{"compound": "Ni5 Pt1", "space_group": "P-62m, #189", "method": "SevenNet-0 (machine-learned potential)", "compression modulus [GPa]": 221}